DFT results

We ran r2SCAN meta-GGA on Nb3S7 (space group P-3, No. 147) and found that its S p contribution to the DOS at the Fermi level is 28 %.